First-principles data

At the HSE06+D3(BJ) level, ordered HgSe₀.₇₅S₀.₂₅ (space group Cm) shows a calculated band-gap energy of 1.9 eV.

At the GGA-PBEsol level, NbCo2Al3 (space group P4/mmm) shows a N(E) within ~0.2 eV of EF of 0.567 states/eV per atom, a polycrystalline shear modulus in the Voigt-Reuss-Hill approximation of 102.3 GPa, a Hill Young's modulus EH of 257.2 GPa, an elastic stiffness constant C11 of 300.5 GPa, an elastic stiffness constant C12 of 110.7 GPa and an elastic stiffness constant C13 of 130.2 GPa.

According to AM05, Ta₃Ti₃In₂ (space group I4mm) has a N(E) within ~0.2 eV of EF of 0.811 states/eV per atom.

According to DFT-LDA, beta-oxygen (space group R3̄m) (at p = 0.5 GPa) has a max. atomic spin moment ms of 0.625 μ_B.